First-principles data

## hexagonal BN
r²SCAN+rVV10 shifted to the HSE06 gap results
refractive index for 589 nm light polarised normal to the c axis: 2.09
refractive index for 589 nm light polarised parallel to the c-axis: 1.71
observed: refractive index 2.1 (hexagonal (h-BN), in the basal plane), refractive index 1.75 (hexagonal (h-BN), along c)

## trigonal ScRh₃Zn₂ [P3̄m1]
r²SCAN results
unscreened Drude plasma energy: 4.45 eV
minimum principal-axis bare plasma energy ħω_p,min: 3.91 eV
lowest plasmon excitation energy: 12.44 eV
negative of the ratio of the real to the imaginary part of the permittivity at 633 nm: 0.17
solar absorptance α_s (opaque): 41 %
visible light transmittance of a 10 nm film: 29 %

## tetragonal Nb₂Au [I4/mmm]
r²SCAN results
hyperbolic bandwidth: 0.00 eV
avg. Im ε_inter for λ from 800 to 2500 nm: 42

## trigonal Ni₂AuSe₃ [P3̄m1]
r²SCAN results
nearest-neighbour Ni–Se distance: 2.31 angstrom
nearest-neighbour Ni–Au distance: 2.65 angstrom

## La2Ni3AgSb4 [P-4m2]
r²SCAN results
plasma energy ħω_p: 3.12 eV
root-mean-square Fermi velocity: 4.61 ×10⁵ m/s
bulk resistivity × electron mean free path: 25.1 ×10⁻¹⁶ Ω m²
plasma frequency along the direction where it is lowest: 2.70 eV
plasma frequency along the direction where it is highest: 3.31 eV
ρλ product along the best axis: 22.2 ×10⁻¹⁶ Ω m²

## SrTiPd6 [P4/mmm]
r²SCAN results
colour parameter L*: 80
a* coordinate in CIELAB color space: 4
color parameter b*: 4
C*: 5

## tetragonal Ba₂MgPt₄Sb₃ [P4̄m2]
r²SCAN results
DOS at the Fermi level (SOC included): 0.44 per eV per atom

## Ce6Mg23Sn [Fm-3m]
r²SCAN results
plasma energy ħω_p: 1.85 eV
root-mean-square Fermi velocity: 2.14 ×10⁵ m/s
bulk resistivity × electron mean free path: 34.3 ×10⁻¹⁶ Ω m²
spin polarization of the current: 4 %